| Compound | Space group | System | Theory | Calculated smallest direct gap [eV] |
|---|---|---|---|---|
| RbSeO2F | Ama2 | NSP calculation | DFT-r2SCAN | 3.95 |
| KNbBr2Cl6 | P-1 | NSP calculation | optB86b-vdW | 1.43 |
| AsPS3 | P1 | - | DFT-HSE06 | 2.42 |
| Ba2PCl | R-3m | - | DFT-HSE06 | 1.83 |